Compound & System & Theory & Remark & EB(Ru 3d5/2) − EB(substrate Ru 3d5/2) [eV] \\
\hline
bare RuAl(110) & surface Ru atom (bonded to 6 Al and 4 Ru, and to As of the adsorbate; 0.1 Å above the adsorbate-free surface's top heavy atom) beside intact adsorbed AsH3, coverage 1.00 per nm² & RPBE ΔSCF on r2SCAN+rVV10 geometries & its lab check passed, but had no case like this; at best metastable, as a reacted form is lower & 0.20 \\